We ran DFT-PBEsol on tetragonal Br2 Cl1 Cs1 Sc1 (P4/mmm, No. 123) and found that its cell volume per atom is 29 Å^3/atom.